Calculated properties

Q: What does optB88-vdW give for Ti3V3C5N [P4/mmm]?
A: The density of states within about 0.4 eV of the Fermi energy is 0.487 states/eV per atom.

Q: What does DFT-r2SCAN give for BaLaZn4 [P6/mmm]?
A: The density of states within about 0.4 eV of the Fermi energy is 0.730 states/eV per atom.

Q: What does DFT (LDA) give for CdMnSn [P4/nmm] (remark: not the ground state)?
A: The density of states within about 0.4 eV of the Fermi energy is 0.673 states/eV per atom and the maximum site-projected spin moment is 3.823 Bohr magnetons.

Task: estimate the DFT-r2SCAN result for Hf2Zr3TaCu2 [I4mm].
Answer: density of states within about 0.4 eV of the Fermi energy 0.868 states/eV per atom, maximum zone-centre vibrational frequency of the computational cell 199.0 1/cm and energy of mixing ΔE_mix (reference states: HfZr2Cu and HfTa2Cu, both in space group P4/mmm) 21.75 meV per atom

Q: What does DFT-r2SCAN give for MgZn3Zr4Rh4 [I4mm]?
A: The density of states within about 0.4 eV of the Fermi energy is 0.592 states/eV per atom, the maximum zone-centre vibrational frequency of the computational cell is 315.9 1/cm and the energy of mixing ΔE_mix (reference states: MgZrRh and ZnZrRh, both in space group P4/nmm) is -0.595 meV per atom.

Q: What does MS-PBEl give for Pt2AgB [Cmmm]?
A: The density of states within about 0.4 eV of the Fermi energy is 0.353 states/eV per atom.

Q: What does LDA (VWN) give for hP12-WB2 [P63/mmc]?
A: The density of states within about 0.4 eV of the Fermi energy is 0.274 states/eV per atom.

Task: estimate the rSCAN result for MgMnPt2 [Pmmm].
Answer: density of states within about 0.4 eV of the Fermi energy 0.288 states/eV per atom and maximum site-projected spin moment 4.105 Bohr magnetons

Q: What does DFT-HSE06 give for ZrTiNbN3 [P312]?
A: The density of states within about 0.4 eV of the Fermi energy is 0.404 states/eV per atom.

Q: What does DFT (LDA) give for LaAg3Au [Imm2]?
A: The density of states within about 0.4 eV of the Fermi energy is 0.430 states/eV per atom.

Task: estimate the rVV10 result for Cu2VTeS3 [Cm].
Answer: density of states within about 0.4 eV of the Fermi energy 0.496 states/eV per atom, maximum zone-centre vibrational frequency of the computational cell 445.8 1/cm and energy of mixing ΔE_mix (reference states: Cu2VS4 and Cu2VTe4, both in space group P-42m) -17.02 meV per atom

Task: estimate the optB88-vdW result for MgSc2In3 [P2/m].
Answer: density of states within about 0.4 eV of the Fermi energy 0.653 states/eV per atom

Task: estimate the DFT-r2SCAN result for Zr4V4SnGe3 [I4mm].
Answer: density of states within about 0.4 eV of the Fermi energy 0.484 states/eV per atom, isotropic shear modulus μ (Hill approximation) 70.04 GPa, Young's modulus (Voigt–Reuss–Hill average) 181.7 GPa, maximum zone-centre vibrational frequency of the computational cell 304.7 1/cm, energy of mixing ΔE_mix (reference states: ZrVSn and ZrVGe, both in space group P4/nmm) 21.34 meV per atom and ν_VRH 0.297

Task: estimate the DFT-r2SCAN result for Ni4AlGe3 [Im-3m].
Answer: density of states within about 0.4 eV of the Fermi energy 0.377 states/eV per atom, maximum zone-centre vibrational frequency of the computational cell 290.4 1/cm and energy of mixing ΔE_mix (reference states: NiAl and NiGe, both in space group Pm-3m) 0.414 meV per atom

Q: What does r²SCAN+rVV10 give for Ti5S2Se6Te2 [P3m1]?
A: The density of states within about 0.4 eV of the Fermi energy is 0.371 states/eV per atom.

Q: What does DFT-r2SCAN give for W3VSe4Te4 [Pmm2]?
A: The density of states within about 0.4 eV of the Fermi energy is 0.268 states/eV per atom.

Q: What does DFT-r2SCAN give for ZrSnSe2Te2 [Pm]?
A: The density of states within about 0.4 eV of the Fermi energy is 0.274 states/eV per atom.

Q: What does MS-PBEl give for Ga [R-3m]?
A: The density of states within about 0.4 eV of the Fermi energy is 0.281 states/eV per atom.

Task: estimate the DFT-PBEsol result for Rh2CuAl9 [P-3m1].
Answer: density of states within about 0.4 eV of the Fermi energy 0.429 states/eV per atom

Q: What does WC give for Rh2Ni2Mg3In [Fmmm]?
A: The density of states within about 0.4 eV of the Fermi energy is 0.319 states/eV per atom.

Task: estimate the r²SCAN+SOC result for IrAuSn4 [P4/mmm].
Answer: density of states within about 0.4 eV of the Fermi energy 0.381 states/eV per atom

Q: What does HSE03 give for Zn3Pt6CoNi2 [C2/m]?
A: The density of states within about 0.4 eV of the Fermi energy is 0.277 states/eV per atom, the spin polarization near EF is -17.21 % and the maximum site-projected spin moment is 2.570 Bohr magnetons.

Q: What does mBEEF give for Sr2Ir2SnSi [P4mm] (remark: doubtful: it relaxed to a cell whose proportions differ from the given one's by over 8%)?
A: The density of states within about 0.4 eV of the Fermi energy is 0.497 states/eV per atom.

Q: What does LDA (VWN) give for Ba2Cd2Au4ZnAg [C222]?
A: The density of states within about 0.4 eV of the Fermi energy is 0.411 states/eV per atom.

Q: What does DFT-r2SCAN give for CuO [P4_2/mmc]?
A: The density of states within about 0.4 eV of the Fermi energy is 0.569 states/eV per atom.

Q: What does DFT-r2SCAN give for HfNbTa2Ge2 [Cmcm] (at p = 5 GPa)?
A: The density of states within about 0.4 eV of the Fermi energy is 0.396 states/eV per atom.

Q: What does PBEsol+SOC give for FeCo [Amm2] (remark: doubtful)?
A: The density of states within about 0.4 eV of the Fermi energy is 1.831 states/eV per atom, the maximum site-projected spin moment is 0.250 Bohr magnetons, the maximum absolute local orbital moment is 0.011 Bohr magnetons and the alloy formation energy referenced to the P63/mmc phases of cobalt and iron is 77.35 meV per atom.
When FeCo (ordered CsCl type, Pm-3m) is measured, the ordered moment is 3.05 μB (for Fe, approximate).

Q: What does DFT-HSE06 give for Ga2Al4N5As [Cm]?
A: The density of states within about 0.4 eV of the Fermi energy is 0.021 states/eV per atom.

Q: What does DFT (LDA) give for Co4GaAl3 [Pmmm]?
A: The density of states within about 0.4 eV of the Fermi energy is 0.547 states/eV per atom.

Q: What does DFT-HSE06 give for TaTiW8 [P-1]?
A: The density of states within about 0.4 eV of the Fermi energy is 0.406 states/eV per atom, the maximum zone-centre vibrational frequency of the computational cell is 320.2 1/cm and the energy of mixing ΔE_mix (reference states: TiW4 and TaW4, both in space group C2/m) is 0.296 meV per atom.

Q: What does optB88-vdW give for BaPd2Sn [C2/m]?
A: The density of states within about 0.4 eV of the Fermi energy is 0.584 states/eV per atom.

Q: What does rMS-RPBEl give for Mn6ZnGaSn4 [P6/mmm]?
A: The density of states within about 0.4 eV of the Fermi energy is 0.646 states/eV per atom, the spin polarization near EF is -44.53 % and the maximum site-projected spin moment is 2.847 Bohr magnetons.